| formula | system | functional | remark | adsorption energy for molecular (undissociated) adsorption, negative if favorable [eV] |
|---|---|---|---|---|
| a-SiO2 (4.1 OH/nm²) | tricarbonyl(trimethylenemethane)ruthenium adsorbed on a full inhibitor layer of acetic acid (bound by AcOH + OH* → C2H3O2* + H2O; 3.4 per nm²), 1.45 nm² cell | r2SCAN+rVV10 | not checked against measurements; one patch of a glass that a learned potential made; the slab has a lower form | -0.61 |
| bare W(110) | (cyclopentadienyl)tris(dimethylamido)hafnium adsorbed on a full inhibitor layer of trimethoxy(phenyl)silane (bound by SiPh(OMe)3 → SiC9H13O3* + ½ H2; 1.3 per nm²), less one molecule per cell,, 1.48 nm² cell | optB88-vdW//r2SCAN+rVV10 | not checked against measurements | -1.58 |